{"formula": "SiSeS", "sg": "P2_1/c", "case": "n-type conduction", "xc": "HSE06 + spin-orbit coupling", "(PF/τ)_max (300 K) [×10¹⁰ W/(m K² s)]": 23, "(PF/τ)_max (600 K) [×10¹⁰ W/(m K² s)]": 48, "(PF/τ)_max (900 K) [×10¹⁰ W/(m K² s)]": 70}
{"formula": "LaAcO2Te", "sg": "I4mm", "case": "at 600 K", "xc": "r²SCAN", "median group velocity of heat-carrying phonons along the direction of lowest thermal conductivity [km s⁻¹]": 1.6, "median phonon scattering time for heat-carrying modes in the direction of poorest heat conduction [ps]": 12}
{"formula": "wurtz-kesterite Li2CoSnS4", "xc": "r²SCAN", "average on-site IFC (Li) [N/m]": 45, "average on-site IFC (Co) [N/m]": 142, "average on-site IFC (Sn) [N/m]": 231, "average on-site IFC (S) [N/m]": 127}
{"formula": "FeSO4", "sg": "Pnma", "xc": "r2SCAN+U", "vibrational free energy at 50 K [meV atom⁻¹]": 91, "vibrational free energy at 100 K [meV atom⁻¹]": 90, "vibrational free energy at 200 K [meV atom⁻¹]": 81, "vibrational free energy at 298 K [meV atom⁻¹]": 66, "vibrational free energy at 600 K [meV atom⁻¹]": -11, "vibrational free energy at 1000 K [meV atom⁻¹]": -164}
{"formula": "SrV2(P2O7)2", "sg": "P-1", "case": "600 K", "xc": "r2SCAN+U", "phonon frequency below which 50% of the heat is carried [cm-1]": 96, "phonon frequency below which 90% of the heat is carried [cm-1]": 507}
{"formula": "HfAs2O7", "sg": "C2/c", "xc": "r²SCAN", "remark": "without LO-TO splitting", "maximum zone-center phonon frequency (no LO-TO splitting) [cm-1]": 1025}
{"formula": "BaMn2Bi2", "sg": "I4/mmm", "xc": "r2SCAN+rVV10", "remark": "may be too low, without LO-TO splitting", "max. phonon frequency [cm-1]": 190}
{"formula": "TlAsF6", "sg": "R-3", "xc": "r²SCAN", "single-axis rms displacement u_rms (Tl, 298 K) [Å]": 0.183, "single-axis rms displacement u_rms (As, 298 K) [Å]": 0.144, "single-axis rms displacement u_rms (F, 298 K) [Å]": 0.193}
{"formula": "KCu(CO3)F", "sg": "Pmc2_1", "case": "300 K", "xc": "r²SCAN", "median MFP of heat-carrying phonons [nm]": 6.6, "median phonon group velocity (heat-carrying modes) [km s⁻¹]": 2.3, "median lifetime of heat-carrying phonons [ps]": 2.7}
{"formula": "AgCuIn2Se4", "sg": "I-42m", "xc": "r2SCAN+rVV10", "average volume per atom [A^3/atom]": 25.8}
{"formula": "Ba3Sc4O9", "sg": "R-3", "case": "300 K", "xc": "r²SCAN", "lattice thermal conductivity along the a axis [W/m-K]": 2.6, "κL,b [W/m-K]": 2.6, "lattice thermal conductivity κl in the c direction [W/m-K]": 2.5}
{"formula": "Sb2S3", "sg": "C2/m", "xc": "HSE06", "electronic dielectric constant": 8.92, "refr. index": 2.99, "birefringence Δn": 1.028, "reflectivity below the band gap": 0.248, "electronic contribution to the polarizability [Å³ per formula unit]": 22.2, "measured": "Sb2S3 (Pnma): electronic permittivity = 7.2 (in the basal plane, 320 K, infrared reflectance); Sb2S3 (amorphous): refractive index = 3.148 (at 633 nm, ellipsometry); Sb2S3 (stibnite, Pnma): size of the birefringence = 0.37 (single crystal, at 431 nm, difference of two measured principal indices)"}
{"formula": "hexagonal GeSb4Te7", "sg": "P-3m1", "xc": "r2SCAN+rVV10", "average on-site IFC (Ge) [N/m]": 39, "average on-site IFC (Sb) [N/m]": 68, "average on-site IFC (Te) [N/m]": 67}
{"formula": "BaCa2MgSi2O8", "sg": "P-3", "case": "n-type conduction", "xc": "r2SCAN + spin-orbit coupling", "600 K Seebeck coefficient when doped to 1e+18 carriers per cubic centimeter [μV/K]": -475, "600 K Seebeck coefficient when doped to 1e+19 carriers per cubic centimeter [μV/K]": -280, "600 K Seebeck coefficient when doped to 1e+20 carriers per cubic centimeter [μV/K]": -105}
{"formula": "HgZnS2", "sg": "Pmn2_1", "xc": "r²SCAN", "electronic dielectric constant": 7.09, "ionic contribution to the dielectric constant": 6.84, "refr. index": 2.66, "birefringence Δn": 0.078, "reflectivity below the band gap": 0.206, "electronic contribution to the polarizability [Å³ per formula unit]": 14.4}
{"formula": "SrAl2Se4", "sg": "Cccm", "case": "hole transport", "xc": "r2SCAN + spin-orbit coupling", "300 K Seebeck coefficient when doped to 1e+18 carriers per cubic centimeter [μV/K]": 623, "300 K Seebeck coefficient when doped to 1e+19 carriers per cubic centimeter [μV/K]": 426, "300 K Seebeck coefficient when doped to 1e+20 carriers per cubic centimeter [μV/K]": 233, "300 K Seebeck coefficient when doped to 1e+21 carriers per cubic centimeter [μV/K]": 71}
{"formula": "Cs3ZnBr5", "sg": "I4/mcm", "xc": "r2SCAN+rVV10", "heat capacity per unit mass at constant volume and 298 K [J g⁻¹ K⁻¹]": 0.255}
{"formula": "SrMgP2O7", "sg": "P2_1/c", "xc": "r²SCAN", "ΔE_hull [meV atom⁻¹]": 0.0, "cohesion energy [eV atom⁻¹]": 5.65, "density ρ [g/cm3]": 3.39}
{"formula": "Ba3Lu4O9", "sg": "R3", "xc": "r²SCAN", "thermal pressure coefficient along the a axis at room temperature [MPa/K]": 3.1, "thermal pressure coefficient along the b axis at room temperature [MPa/K]": 3.1, "compressive thermal stress along c per unit temperature rise in a fixed cell at room temperature [MPa/K]": 3.4}
{"formula": "BaVO2(PO4)", "sg": "P2_1/c", "case": "n-type conduction", "xc": "r2SCAN + spin-orbit coupling", "remark": "The electrons are so heavy that they may hop rather than move in bands, which the calculation assumes", "300 K Seebeck coefficient when doped to 1e+18 carriers per cubic centimeter [μV/K]": -726, "300 K Seebeck coefficient when doped to 1e+19 carriers per cubic centimeter [μV/K]": -528, "300 K Seebeck coefficient when doped to 1e+20 carriers per cubic centimeter [μV/K]": -329, "300 K Seebeck coefficient when doped to 1e+21 carriers per cubic centimeter [μV/K]": -133}
{"formula": "SmAg2In", "sg": "Fm-3m", "xc": "r²SCAN", "max. phonon frequency [cm-1]": 146, "mean phonon frequency [cm-1]": 91, "θD (from mean phonon frequency) [K]": 176, "largest phonon band gap [cm-1]": 0, "zero-point energy [meV atom⁻¹]": 17.0, "heat capacity per unit mass at constant volume and 298 K [J g⁻¹ K⁻¹]": 0.204}
{"formula": "Ba7Ti2Nb4O21", "sg": "R-3m", "xc": "r²SCAN", "static k value": 49.7}
{"formula": "NbV3O10", "sg": "P-4m2", "xc": "r2SCAN+rVV10", "formation enthalpy [eV atom⁻¹]": -2.52}
{"formula": "ThNiIn", "sg": "P-62m", "xc": "PBEsol + spin-orbit coupling", "ρa(300 K) [μΩ cm]": 76, "ρc(300 K) [μΩ cm]": 40}